With r2SCAN+U, we obtain for rutile VO2 a hole mass (in the ab plane) of 5.6 m_e and a hole mass (along c) of 1.6 m_e.